Formula & Symmetry & Method & Result \\
\hline
LiBGeO4 & I-4, tetragonal & GW (G0W0@HSE06) & calculated minimum direct band gap 8.735 eV \\
Ag4FrBr5 & Immm, orthorhombic & r²SCAN & atomic volume 30 Å3/atom \\